Simulation summary

CdAl4Sb4Se in R3m by DFT-r2SCAN => cell volume per atom 29.4 Å³ per atom